DFT results

[HSE06 on r2SCAN geometries] InGaZnO₄ quenched into the amorphous state at 270 K ps⁻¹, O atom (bonded to 2 In and 1 Ga; to 3 In and 1 Ga without the defect; 3.08 Å from the defect) at an O vacancy (charge +2; the missing O was bonded to 2 In and 1 Ga; nearest metals Ga at 2.1 Å, In at 2.4 Å, In at 2.8 Å, Ga at 3.5 Å and In at 3.8 Å) (remark: such values missed their lab check; a learned potential made the glass; includes a lasting rearrangement of the glass): quadrupole coupling C_Q of ¹⁷O = 3.69 MHz